First-principles data

Compound	Case	Functional	Remark	Desorption energy (E_des) of the etch product [eV]
β-ZrF4(100) surface	reaction Zr(OH)* + 3 F* → Zr vacancy + ZrF3(OH)(g) at a top Zr atom (originally bonded to 6 F), cell area 1.54 nm²	RPBE//r2SCAN+rVV10	not checked against measurements	0.87
fluorinated (-111)-oriented slab of monoclinic HfO2 with 18.3 × 10¹⁴ fluorine atoms per cm²	reaction Hf* + 4 F* → Hf vacancy + HfF4(g) at a top Hf atom (originally bonded to 6 F; already out on the surface, 6.3 Å from its lattice site), on a reconstructed surface, cell area 1.31 nm²	HSE06-D3(BJ)//r2SCAN+rVV10	not checked against measurements; the surface has many rebuilt forms, and lower ones may exist; the surface is metastable, as it has a lower form	2.46
HfF4 (-111)	reaction HfCl3* + F* → Hf vacancy + HfFCl3(g) at a top Hf atom (originally bonded to 6 F), cell area 1.78 nm²	ωB97M-V//r2SCAN+rVV10	not checked against measurements; a state may be metastable	2.54
InF3 (01-12)	reaction In(tfac)3* → In vacancy + In(tfac)3(g) (tfac = trifluoroacetylacetonate) at a top In atom (originally bonded to 6 F), cell area 1.17 nm²	r2SCAN+rVV10	not checked against measurements; a state may be metastable; crowded by its periodic images	2.64
AgCl (100)	reaction Ag(THF)* + Cl* → Ag vacancy + AgCl(THF)(g) at a top Ag atom (originally bonded to 4 Cl), cell area 1.81 nm²	HSE06-D3(BJ)//r2SCAN+rVV10	not checked against measurements; the whole slab distorted, so it may not be the real surface	2.58
(01-12) surface of α-AlF3 at its hexacoordinate site	reaction Al(C2H5)3* → Al vacancy + Al(C2H5)3(g) at a top Al atom (originally bonded to 6 F), cell area 1.92 nm²	r2SCAN+rVV10	not checked against measurements; a state may be metastable	3.00
GaF3(01-12), fivefold site	reaction Ga(dmae)* + 2 F* → Ga vacancy + GaF2(dmae)(g) (dmae = 2-dimethylaminoethoxide) at a top Ga atom (originally bonded to 5 F), cell area 2.01 nm²	r2SCAN+rVV10	not checked against measurements	5.21
CaF2 (111)	reaction CaI2* → Ca vacancy + CaI2(g) at a top Ca atom (originally bonded to 7 F), cell area 1.52 nm²	HSE06-D3(BJ)//r2SCAN+rVV10	not checked against measurements; a state may be metastable	6.37